First-principles data

mTASK predicts that spinel GeNi2O4 (+2% biaxial strain parallel to (001), zero out-of-plane strain) has a largest spin moment on one atom of 1.741 μB. Measurements on unstrained GeNi2O4 (cubic, Fd-3m) find an ordered moment of 2.2 μB (for Ni, 4.2 K).
optPBE-vdW gives Cs2AlVTe4 in C2 a largest spin moment on one atom of 1.916 μB and an energy of mixing from CsVTe2 and CsAlTe2 in the C2/c structure of 23.40 meV/atom.
PBEsol+U gives MnSe in Pmc2_1, no. 26 (in the MnS lattice) a largest spin moment on one atom of 4.296 μB.
HSE06 gives La2MgO6V in R-3, no. 148 a largest spin moment on one atom of 0.834 μB.